Computed values

## Re(0001) with a terrace Cl coverage of 3.8 nm⁻², etch step *ReCl + *Cl → ReCl2(g) (the Re is an adatom, and takes Cl from the terrace), 1.05 nm² surface cell
r²SCAN+rVV10 results
interatomic Re-Cl distance in the activated complex (bond made by the reaction): 2.65 angstrom
length of the shortest of 3 scissile Re-Cl bonds in the transition-state geometry: 2.64 angstrom
Re–Cl separation at the saddle point (longest of 3 bonds broken in the reaction): 4.68 angstrom
minimum possible magnitude of the TS imaginary frequency: 86 cm⁻¹